{"compound": "α-AlF3(11-20)", "system": "ligand transfer F* + AlCl(CH3)2 → Cl* + AlF(CH3)2, which hands Cl to a top Al atom (originally bonded to 5 F), surface unit cell of 1.39 nm²", "method": "HSE06-D3(BJ)//r²SCAN+rVV10", "remark": "not checked against measurements", "ΔE_min of the bound states found relative to the separated reactants [eV]": -2.31, "ΔE_r from the lowest-energy bound state found to the separated products [eV]": 2.34}